{"compound": "clean monoclinic ZrO2(-111) slab", "system": "C atom (in C2H5; bonded to 3 H and C, and to Zr of the surface) of the adsorbed product of the step ZnEt* → Zn* + Et* (earlier: ZnEt2 dissociates at its bond to Et), coverage 0.75 × 10¹⁴ cm⁻²", "method": "HSE06 ΔSCF on r2SCAN+rVV10 geometries", "remark": "not checked against measurements; the product may have lower forms", "carbon 1s binding-energy shift relative to gas-phase Zn(C2H5)2 C bonded to 3 H and C [eV]": -0.81}
{"compound": "monoclinic hafnia", "space_group": "P21/c, #14", "system": "Lu(Hf), charge 0, spin 1/2, about C1 symmetry, nucleus: O with 2 Hf at 2.11 to 2.21 Å and 1 Lu at 2.25 Å, with the most spin", "method": "HSE", "remark": "a lower, rearranged state exists", "integrated p spin density inside the atomic PAW sphere [electrons]": 0.641}
{"compound": "tantalum hemicarbide", "space_group": "P-3m1, #164", "system": "Cd dissolved, chemical-potential range limited by precipitation of the pure elements or by vacancies forming spontaneously, without other compounds as competing phases", "method": "RPBE on r2SCAN geometries", "remark": "the same calculation in r2SCAN missed its lab check", "equilibrium activation energy Q for diffusion via Ta vacancies in the Ta-rich limit, measured from its lowest-energy site [eV]": 7.90, "equilibrium activation energy Q for diffusion via Ta vacancies in the C-rich limit, measured from its lowest-energy site [eV]": 6.91}
{"compound": "wurtzite-structure Al0.67Sc0.33N containing 4.17 at.% magnesium and 4.17 at.% titanium relative to total cations", "system": "unstressed, one Al28Sc16Ti2Mg2N48 SQS, uniform polarity inversion across the flat-layer hexagonal state", "method": "GGA-PBEsol", "remark": "the same calculation in r2SCAN+rVV10 missed its lab check; real films switch at far lower fields", "intrinsic switching field from the maximum slope of the energy path, forward [MV/cm]": 5.8, "backward intrinsic coercive field (maximum-slope estimate from the switching path) [MV/cm]": 5.1}
{"compound": "α-cristobalite SiO2(101) slab with 4.9 single Si–OH groups per square nanometer of surface", "system": "reaction Mg-O-H* + GaMe3 → Mg-O-GaMe2* + CH4 (next cycle's ligand exchange; following O-H* + MgCp2 → O-Mg(C5H5)* + CpH and then O-Mg(C5H5)* + H2O → O-Mg(OH)* + CpH; the grafted Mg is bonded to two O and one OH of the surface), slab area 1.63 nm² per cell", "method": "r2SCAN+rVV10", "remark": "the starting surface has a lower form", "ZPE contribution to Ea (from the adsorbed state) [eV]": -0.11, "ΔZPE (separated reactants → transition state) [eV]": -0.04, "vibrational zero-point contribution to the adsorption energy ΔE_ads in the pre-reaction complex [eV]": 0.07, "zero-point vibrational energy (ZPVE) correction to the energy of reaction, from separated reactants to separated products [eV]": 0.05}
{"compound": "zinc-blende ZnTe", "system": "B(Te), growth conditions chosen to minimise the dopant's formation energy, chemical potentials of 0 eV (B) and -1.07 eV (Te) referenced to the elements", "method": "r2SCAN+rVV10 with HSE06 band edges", "remark": "not checked against measurements", "defect formation energy of the +1 charge state for EF at the valence band edge [eV]": 4.18, "defect formation energy of the 0 charge state for EF at the valence band edge [eV]": 4.22}
{"compound": "amorphous SiO2 with an amorphous ZrO2 overlayer", "system": "Si atom (bonded to 3 O at 1.63 to 1.68 Å and 1 Si at 2.58 Å; 1.4 Å from the defect's centre; 2.0 Å into the amorphous SiO2 from the interface) at an O vacancy (charge 0; 3.1 Å into the amorphous SiO2 from the interface) in a stack", "method": "PBEsol ΔSCF on HSE06 geometries", "remark": "atoms' shifts narrowly missed their lab check; one small model of the interface; the frozen core made Si's shifts 12% too large in test molecules", "ΔEB(Si 2p) relative to the same atom in the defect-free system [eV]": -0.68, "Si 2p chemical shift due to initial-state effects, relative to the same atom in the defect-free system [eV]": -0.10, "Si 2p ΔBE, final-state part (with defect minus without, same atom) [eV]": -0.58}
{"compound": "ordered AlSb0.75As0.25", "space_group": "P-43m, #215", "system": "Cr(Al), chemically ordered alloy", "method": "r2SCAN+rVV10", "Bader charge on Cr for defect charge state q = +1 [e]": 0.86, "Bader charge on Cr for defect charge state q = 0 [e]": 0.86, "Bader charge on Cr for defect charge state q = -1 [e]": 0.79}
{"compound": "O at an interstitial site in low-density amorphous InGaZnO4, ρ = 5.53 g cm⁻³", "system": "at a site where it rests at charge 0 as a peroxide ion, with O bonded to Zn at 2.00 Å, In at 2.16 Å, and O bonded to Zn at 2.06 Å, Zn at 2.11 Å, In at 2.28 Å", "method": "HISS", "remark": "a learned potential made the glass; not checked against measurements, and a related check on crystals missed; a single hole may be bound too weakly; one site in one model; includes a lasting rearrangement of the glass", "(−/2−) defect level below the bottom of the conduction band [eV]": 1.72, "(−/2−) defect level above the top of the valence band [eV]": 1.72}
{"compound": "trimolybdenum silicide", "space_group": "Pm-3n, #223", "system": "Li(Si)", "method": "optB86b-vdW on r2SCAN geometries", "remark": "not checked against measurements", "solution energy of Li relative to bulk Li and bulk Si [eV]": 1.97}
{"compound": "Hf0.5Zr0.5O2 (polar orthorhombic Pca2₁) doped with Er on 6.25% of the cation sublattice and charge-balanced by vacancies on 1.56% of O sites", "system": "(001) film with εxx = εyy = +2% in the film plane, one Hf15Zr15Er2O63 SQS supercell, homogeneous reversal, former spacer layers carrying the polarization afterwards and former polar layers acting as spacers", "method": "r2SCAN+rVV10", "mean anion displacement relative to the cations [Å]": 0.491, "anion effective charge Z_eff averaged over its displacement [e]": -1.87}
{"compound": "rhodium aluminide", "space_group": "Pm-3m, #221", "system": "K dissolved, chemical-potential range limited by precipitation of the pure elements or by vacancies forming spontaneously, without other compounds as competing phases", "method": "PBEsol on r2SCAN geometries", "remark": "the same calculation in r2SCAN missed its lab check; this route is in doubt", "equilibrium activation energy Q for diffusion via Al vacancies in the Rh-rich limit, measured from its lowest-energy site [eV]": 2.06, "equilibrium activation energy Q for diffusion via Al vacancies in the Al-rich limit, measured from its lowest-energy site [eV]": 4.32}
{"compound": "γ-InSe (R3m) doped with N on 6.25% of the Se sites (1.1×10²¹ cm⁻³)", "system": "bulk layered structure, periodic neutral dopants, site beside 3 In in the upper half of the layer (along z), host r2SCAN+rVV10 lattice, Wyckoff site symmetry 3m, SOC off", "method": "LAK on r2SCAN+rVV10 geometries", "remark": "not checked against measurements; another form is close in energy, and other methods may prefer it; its carriers are neither clearly free nor bound; the valence band edge is ill-defined", "calculated mean energy of the minority-spin N p level in the gap above the valence band edge [eV]": 0.28, "calculated bottom of the minority-spin N p level in the gap above the valence band edge [eV]": 0.01, "calculated top of the spin-minority N p states within the gap relative to the valence band maximum [eV]": 0.37, "filling of the minority-spin N p level in the gap [%]": 0.0, "N site projection of the spin-minority N p-derived gap state [%]": 44}
{"compound": "amorphous In-Zn oxide (In:Zn = 5:1)", "system": "O atom (of those within 4 Å) whose 1s level changes most at an O vacancy holding one H (charge -1; with two electrons trapped on metals)", "method": "HSE06 on r2SCAN geometries", "remark": "such values missed their lab check; a learned potential made the glass; most sites may ionize in a larger cell; some sites aren't minima in HSE06; most sites are probably less stable than at charge +1", "average magnitude of C_Q = e²qQ/h for ¹⁷O across 13 sites [MHz]": 3.26, "smallest absolute ¹⁷O quadrupole coupling constant C_Q among 13 sites [MHz]": 0.89, "largest absolute ¹⁷O NQCC (C_Q) of 13 oxygen sites [MHz]": 5.73, "1σ width of the distribution of oxygen-17 quadrupolar coupling (C_Q) magnitudes over 13 sites [MHz]": 1.28, "average of abs(C_Q) for oxygen-17 over the 4 sites where it is bound to 3 In [MHz]": 4.11, "average of abs(C_Q) for oxygen-17 over the 7 sites where it is bound to 4 In [MHz]": 2.73}
{"compound": "RuAl(110) with 9.0 F per nm² on its terrace", "system": "etch step *RuF4 + *F → RuF5(g) (the Ru is an adatom, and takes F from the terrace), 1.00 nm² cell", "method": "r2SCAN+rVV10", "remark": "not checked against measurements; other bonds change too; r2SCAN+rVV10's magnetism here may be an artefact; the open-shell product is less sure", "desorption energy of the gas-phase product from its most stable adsorbed configuration found [eV]": 4.78}
{"compound": "bare CoSi2(111), ending in a Si-Co-Si trilayer", "system": "C atom (bonded to H, 2 C and Hf) of intact adsorbed HfCp(NMe2)3, coverage 0.91 per nm²", "method": "r2SCAN ΔSCF on r2SCAN+rVV10 geometries", "remark": "not checked against measurements; partly dissociated, with a bond stretched by over 18%", "initial-state part of the C 1s shift (relative to C bonded to H, 2 C and Hf in gaseous HfCp(NMe2)3, after adding the adsorbate-free surface's work function) [eV]": 0.81}
{"compound": "Al(CH3O) on Al-terminated D0₂₃-ZrAl3(110)", "method": "optB88-vdW//rev-vdW-DF2", "remark": "the same calculation in rev-vdW-DF2 missed its lab check", "ΔE_form (ref. Al(s), CH4(g), H2O(g), H2(g)) [eV]": -0.31}
{"compound": "clean rutile GeO2 (110) surface", "system": "ordered monolayer of the carboxylic acid C19H38O2 (R-COOH → RCOO* + H*, R = octadecyl, H* on a surface anion)", "method": "optB88-vdW on rev-vdW-DF2 geometries", "remark": "not checked against measurements; sensitive to the slab's thickness; a small difference, which magnifies errors", "ΔE per added molecule (2.80 → 3.74 molecules/nm², ΔE < 0 favorable) [eV]": -4.2, "ΔE per added molecule (3.74 → 4.20 molecules/nm², ΔE < 0 favorable) [eV]": -2.0}
{"compound": "splitting of surface-bound SiH3CH3 into adsorbed SiH2CH3 and one hydrogen adatom on the silicon-terminated (112) face of tetragonal MoSi2 precovered with 5.6 iodine atoms per square nanometer", "system": "cell cross-section 1.24 nm^2", "method": "r2SCAN+rVV10//rev-vdW-DF2", "remark": "the same calculation in rev-vdW-DF2 missed its lab check on clean surfaces' barriers; the surface itself rearranges; the barrier may be far too high, as the path may not begin at the reactant's lowest pose; the layer rearranges into a higher form than its reference, and a lower one may exist; the search may have missed a lower arrangement of the layer", "activation barrier relative to the adsorbed reactant [eV]": 1.01}
{"compound": "Mo", "space_group": "Im-3m", "system": "Si-C pair (Si on Mo's site and interstitial C), 108-site supercell", "method": "r²SCAN", "remark": "not checked against measurements; the interaction reaches far, so further shells and periodic images may matter", "E_bind for the most energetically favourable geometry found (positive if bound) [eV]": 0.668}
{"compound": "TiAl", "space_group": "P4/mmm", "system": "L10 structure, in biaxial tension in (110), equal strains in the plane, free along its normal", "method": "r²SCAN", "in-plane Cauchy stress (σ1 + σ2)/2 under 0.8% biaxial strain [GPa]": 1.83, "in-plane Cauchy stress (σ1 + σ2)/2 under 2% biaxial strain [GPa]": 4.46, "in-plane Cauchy stress (σ1 + σ2)/2 under 4% biaxial strain [GPa]": 8.48}
{"compound": "SiHI2 on NiSi(111) with mixed Ni/Si termination and an iPr-amd precoverage of 1.3 per nm²", "system": "1.54 nm² cell, iPr-amd: N,N'-diisopropylacetamidinate", "method": "RPBE//rev-vdW-DF2", "remark": "the same calculation in rev-vdW-DF2 missed its lab check on clean surfaces", "ΔE_form with HI, SiH4 and H2 gases as the energy reference [eV]": -0.68}
{"compound": "amorphous In-Zn oxide (In:Zn = 1:3)", "system": "Zn atom (bonded to 3 O and 1 H; to 4 O without the defect; 1.68 Å from the defect) at interstitial H (charge -1; as H on metal; nearest metals Zn at 1.6 Å, Zn at 1.7 Å, Zn at 2.7 Å, In at 2.9 Å and Zn at 3.2 Å)", "method": "r²SCAN", "remark": "such values missed their lab check; a learned potential made the glass; usually not the lowest form at this charge; includes a lasting rearrangement of the glass", "⁶⁷Zn quadrupolar coupling constant C_Q [MHz]": 50.5, "EFG asymmetry parameter η": 0.03}
{"compound": "gaseous B(OH)", "system": "name: hydroxoboron", "method": "binary-encounter-Bethe (BEB) theory on G0W0 levels//ωB97X-D3(BJ)", "remark": "not checked against measurements", "electron impact energy at maximum σ_ion [eV]": 77}
{"compound": "C2H2* decomposition to 2 CH* over silicon-terminated HfSi(210) (axis convention b < c < a)", "method": "harmonic transition-state theory on optB88-vdW//rev-vdW-DF2", "remark": "the same calculation in rev-vdW-DF2 missed its lab check on barriers", "log10 k_fwd (s⁻¹) at 200 °C": 1.1, "log10 k_fwd (s⁻¹) at 300 °C": 3.3, "log10 k_fwd (s⁻¹) at 400 °C": 4.8, "log10 of the reverse rate coefficient in s⁻¹ per surface site at 300 °C, for unit coverages of the reacting species": 1.5, "log10 of the reactive sticking coefficient at 300 °C": 0.0}
{"compound": "cubic scandia", "system": "N(i)", "method": "HSE", "remark": "the guest may have taken a host atom's site", "closest nitrogen–scandium distance, charge state -3 [Å]": 1.98}
{"compound": "bare (100)-oriented TiN surface", "system": "ordered monolayer of the sulfonic acid C10H5F17O3S (R-SO3H → RSO3* + ½ H2, R = 1H,1H,2H,2H-perfluorodecyl), molecular coverage 2.8 nm⁻², 1 per periodic cell", "method": "rev-vdW-DF2", "number of tail bonds in the gauche conformation [per cell]": 0, "mean number of adsorbate–substrate bonds [per molecule]": 2, "mean bonding distance between oxygen in the molecule and titanium in the surface [Å]": 2.13}
{"compound": "Rh(cyclohexa-1,3-diene)_ads → Rh(cyclo[CH2CHCHCHCHCH])_ads + H_ads on the (100) facet of rhodium", "system": "chd: 1,3-cyclohexadiene", "method": "RPBE//rev-vdW-DF2", "activation barrier relative to the adsorbed reactant [eV]": 0.74}
{"compound": "an O vacancy with added 2 H near the interface of Al2O3 on Ga-terminated GaAs(001)", "system": "0.1 Å into the amorphous Al2O3 from interface 1, the upper cation-terminated (001) face of GaAs against Al2O3", "method": "HSE", "remark": "one site in one model; includes a wider rearrangement of the stack; a lower structure may be missing; not checked against measurements", "energy of reaction for passivation, with the atomic chemical potential fixed by H2 molecules and EF at the centre of the GaAs band gap (negative if energy is released) [eV]": 0.87}
{"compound": "ZrO2 in its bulk form", "space_group": "P21/c", "system": "etch reaction ZrO2(s) + 4 CH3OH(g) → Zr(OCH3)4(g) + 2 H2O(g)", "method": "HSE06-D3(BJ)//r2SCAN+rVV10", "remark": "only r2SCAN+rVV10 has a lab check's verdict", "ΔE_overall per atom removed [eV]": 1.90}
{"compound": "In-Ga-O in the amorphous phase (In:Ga at. ratio 2:1)", "system": "Ga atom (bonded to 4 O; 2.84 Å from the defect) at an O vacancy holding two H (charge +2; as one H on metal and a hydroxyl; the missing O was bonded to 1 In and 2 Ga; nearest metals Ga at 1.8 Å, Ga at 2.0 Å, In at 2.6 Å, In at 3.3 Å and In at 3.3 Å)", "method": "HSE06 on r2SCAN geometries", "remark": "such values missed their lab check; a learned potential made the glass; includes a lasting rearrangement of the glass", "⁷¹Ga quadrupole coupling C_Q (eQV_zz/h) [MHz]": 15.4}
{"compound": "clean Si(001)-2×1", "system": "band of the antisymmetric deformation of CH3 bonded to Si (2 modes per cell) at the reacting site after the step SiH3CH3(g) → SiH2CH3* + H* (at neighbouring atoms of two dimers in one row (bare Si and bare Ge)), 2.4 nm² cell", "method": "rev-vdW-DF2", "remark": "not checked against measurements; the product may have lower forms", "IR intensity per cell from the dynamic dipole normal to the surface [km/mol]": 0.1}